We ran LDA on gallium aluminum oxide (GaAl₃O₆) (R-3, no. 148) (-1% biaxial strain in the (0001) plane) and found that its strain energy is 3.086 meV atom⁻¹ and its avg. in-plane stress (+ = tension) is -5.592 GPa.

When Cs2ZrF4Br2 (P4/mmm) is calculated with PET-MAD-S 1.6 (machine-learned potential) (remark: without LO-TO splitting), the highest optical phonon frequency at Γ is 558 cm⁻¹.

When Mg2TiGeO6 (R3) is calculated with MACE-MPA-0 (machine-learned potential) (remark: without LO-TO splitting), the highest optical phonon frequency at Γ is 684 cm⁻¹.

We ran GGA-PBEsol on Si₂CGe (Cm, no. 8) (+2% biaxial strain in the (010) plane, other dimensions held) and found that its strain energy is 10.08 meV atom⁻¹ and its avg. in-plane stress (+ = tension) is 5.407 GPa.

We ran PBE+D3(BJ) on zirconium selenide (ZrSe₂) (P-3m1, no. 164) (-4.5% uniaxial strain along [11-20], other dimensions held) and found that its mean nearest-neighbour (NN) spacing is 2.658 Å, its minimum first-shell coordination distance d_min of Zr is 2.658 Å and its largest Zr–ligand distance in the first coordination shell is 2.682 Å.

We ran PBE+D3(BJ) on In₂SbBi (P4mm, no. 99) (+1.5% biaxial strain in the (001) plane) and found that its strain along the (001) plane normal is -2.235 %.

We ran PBE+U on PrCrTeO₆ (P-31c, no. 163) and found that its formation enthalpy is -2.51 eV atom⁻¹.

When hafnium niobium nitride (HfNb₃N₄) (P-6m2, no. 187) is calculated with GGA-PBEsol, the V/N is 10.6 Å³/atom.

When the Mn-Ni-Zn compound Mn₂NiZn (P4/mmm, no. 123) (+2% uniaxial strain along [100], other dimensions held) is calculated with GGA-PBE, the magnetic moment is 1.92 Bohr magnetons per atom.

When SnSi2O6 (C2) (at 3 GPa) is calculated with PET-OMat-S (machine-learned potential), the V/N is 13.6 Å³/atom.

We ran PBE+SOC on Y2AlAs3 (P-6m2) and found that its near-Fermi-level density of states (DOS, window half-width ≈ 0.2 eV) is 0.203 states/eV per atom.

When Co3NiSiGe (Pm) (+3% biaxial strain in the (010) plane) is calculated with GGA-PBE, the largest Si–ligand distance in the first coordination shell is 2.835 Å and the strain along the (010) plane normal is -2.672 %.